First-principles data

formula & space group & case & functional & result \\
\hline
hexagonal Zn$_4$GaAlO$_7$ & P6$_3$/mmc & - & DFT (PBEsol) & enthalpy of formation -1.9 eV per atom \\
monoclinic NbW$_2$AgAl$_5$ & C2 & - & MACE-MPA-0 (machine-learned potential) & enthalpy of formation 0.0 eV per atom \\
hexagonal Sc$_3$Zr$_3$MnSb$_2$ & P-62m & P = 3 GPa & vdW-DF2 & D(E) averaged from about 0.2 eV below to about 0.2 eV above E$_F$ 1.280 states/eV per atom \\
NbW3S5Te3 & P3m1 & +1.5% biaxial strain in the (0001) plane & rev-vdW-DF2 & cell volume per atom 21 Å³ per atom \\